La3Rh2 (R-3), neutral Rh vacancy, 30-atom cell, Rh-rich / r2SCAN / ΔEf: 1.69 eV
vanadium titanium oxide V2Ti2O7 (P-1), (0 1 0) face, t_film = 15.0 Å / HSE06 / vertical distance between the film's topmost and bottommost nuclei: 14.39 angstrom
YZr3Al8 (R3m), neutral Al vacancy (site 4 of 4), 36-atom cell, from the pure elements / r2SCAN / ΔEf: 2.29 eV
Sb8Te3 (C2/m), neutral N interstitial, 33-atom cell / r2SCAN+D3(BJ) / density of electronic states g(E) within roughly 0.4 eV on either side of the Fermi level: 0.212 states/eV per atom
Zr-Pt-Zn compound ZrPtZn (P-62m) / BEEF-vdW / mean atomic volume: 17.9 Å3/atom
PdCu3Ga3 (P63/m), (0001) surface, 8.3 Å film / r2SCAN / specific surface energy: 1.05 J/m²
scandium gallium oxide Sc6Ga2O (Fm-3m), Sc_Ga×, 36 atoms/cell / vdW-DF3-opt2 / density of electronic states g(E) within roughly 0.4 eV on either side of the Fermi level: 0.982 states/eV per atom
rhodium gallium antimonide RhGaSb (F-43m) / r2SCAN-L / density of electronic states g(E) within roughly 0.4 eV on either side of the Fermi level: 0.404 states/eV per atom